gaseous Pb(OH)4, name: tetrahydroxolead by binary-encounter-Bethe (BEB) theory on Hartree-Fock orbitals with an ωB97M-V threshold (remark: not checked against measurements; too low, as an outer core shell is left out) => Maxwell-averaged electron ionisation rate coefficient ⟨σv⟩ at T_e = 2 eV 7.3e-17 m³/s, Maxwell-averaged electron ionisation rate coefficient ⟨σv⟩ at T_e = 3 eV 8.8e-16 m³/s, Maxwell-averaged electron ionisation rate coefficient ⟨σv⟩ at T_e = 5 eV 7.9e-15 m³/s, Maxwell-averaged electron ionisation rate coefficient ⟨σv⟩ at T_e = 10 eV 5.2e-14 m³/s
gaseous Ru(CNMe), name: (methyl isocyanide)ruthenium by binary-encounter-Bethe (BEB) theory on Hartree-Fock orbitals with an ωB97M-V threshold (remark: not checked against measurements; Hartree-Fock's electronic state may differ from DFT's) => Maxwell-averaged electron ionisation rate coefficient ⟨σv⟩ at T_e = 2 eV 1.7e-15 m³/s, Maxwell-averaged electron ionisation rate coefficient ⟨σv⟩ at T_e = 3 eV 8.1e-15 m³/s, Maxwell-averaged electron ionisation rate coefficient ⟨σv⟩ at T_e = 5 eV 3.4e-14 m³/s, Maxwell-averaged electron ionisation rate coefficient ⟨σv⟩ at T_e = 10 eV 1.3e-13 m³/s
gaseous CHF2CHF2, name: 1,1,2,2-tetrafluoroethane by binary-encounter-Bethe (BEB) theory on Hartree-Fock orbitals with an ωB97M-V threshold (remark: not checked against measurements; its ionization threshold is unsure) => Maxwell-averaged electron ionisation rate coefficient ⟨σv⟩ at T_e = 2 eV 1.7e-17 m³/s, Maxwell-averaged electron ionisation rate coefficient ⟨σv⟩ at T_e = 3 eV 2.5e-16 m³/s, Maxwell-averaged electron ionisation rate coefficient ⟨σv⟩ at T_e = 5 eV 2.9e-15 m³/s, Maxwell-averaged electron ionisation rate coefficient ⟨σv⟩ at T_e = 10 eV 2.6e-14 m³/s
gaseous TeMe(SH), name: methyl(sulfanyl)tellurium by binary-encounter-Bethe (BEB) theory on Hartree-Fock orbitals with an ωB97M-V threshold (remark: not checked against measurements) => Maxwell-averaged electron ionisation rate coefficient ⟨σv⟩ at T_e = 2 eV 8.1e-16 m³/s, Maxwell-averaged electron ionisation rate coefficient ⟨σv⟩ at T_e = 3 eV 5e-15 m³/s, Maxwell-averaged electron ionisation rate coefficient ⟨σv⟩ at T_e = 5 eV 2.5e-14 m³/s, Maxwell-averaged electron ionisation rate coefficient ⟨σv⟩ at T_e = 10 eV 1.1e-13 m³/s
gaseous Rh(allyl)(CO)2, name: (allyl)dicarbonylrhodium by binary-encounter-Bethe (BEB) theory on Hartree-Fock orbitals with an ωB97M-V threshold (remark: not checked against measurements; Hartree-Fock's electronic state may differ from DFT's) => Maxwell-averaged electron ionisation rate coefficient ⟨σv⟩ at T_e = 2 eV 8.7e-16 m³/s, Maxwell-averaged electron ionisation rate coefficient ⟨σv⟩ at T_e = 3 eV 5.1e-15 m³/s, Maxwell-averaged electron ionisation rate coefficient ⟨σv⟩ at T_e = 5 eV 2.7e-14 m³/s, Maxwell-averaged electron ionisation rate coefficient ⟨σv⟩ at T_e = 10 eV 1.3e-13 m³/s
gaseous AlHFCl, name: chlorofluorohydridoaluminium by binary-encounter-Bethe (BEB) theory on Hartree-Fock orbitals with an ωB97M-V threshold (remark: not checked against measurements) => Maxwell-averaged electron ionisation rate coefficient ⟨σv⟩ at T_e = 2 eV 7.3e-17 m³/s, Maxwell-averaged electron ionisation rate coefficient ⟨σv⟩ at T_e = 3 eV 8.4e-16 m³/s, Maxwell-averaged electron ionisation rate coefficient ⟨σv⟩ at T_e = 5 eV 7e-15 m³/s, Maxwell-averaged electron ionisation rate coefficient ⟨σv⟩ at T_e = 10 eV 4.2e-14 m³/s
gaseous HO2, name: hydroperoxyl radical by binary-encounter-Bethe (BEB) theory on Hartree-Fock orbitals with an ωB97M-V threshold (remark: not checked against measurements) => Maxwell-averaged electron ionisation rate coefficient ⟨σv⟩ at T_e = 2 eV 1.9e-17 m³/s, Maxwell-averaged electron ionisation rate coefficient ⟨σv⟩ at T_e = 3 eV 2.3e-16 m³/s, Maxwell-averaged electron ionisation rate coefficient ⟨σv⟩ at T_e = 5 eV 2e-15 m³/s, Maxwell-averaged electron ionisation rate coefficient ⟨σv⟩ at T_e = 10 eV 1.4e-14 m³/s
gaseous InBr3(NCMe), name: (acetonitrile)tribromoindium by binary-encounter-Bethe (BEB) theory on Hartree-Fock orbitals with an ωB97M-V threshold (remark: not checked against measurements) => Maxwell-averaged electron ionisation rate coefficient ⟨σv⟩ at T_e = 2 eV 8e-16 m³/s, Maxwell-averaged electron ionisation rate coefficient ⟨σv⟩ at T_e = 3 eV 6.1e-15 m³/s, Maxwell-averaged electron ionisation rate coefficient ⟨σv⟩ at T_e = 5 eV 3.7e-14 m³/s, Maxwell-averaged electron ionisation rate coefficient ⟨σv⟩ at T_e = 10 eV 1.7e-13 m³/s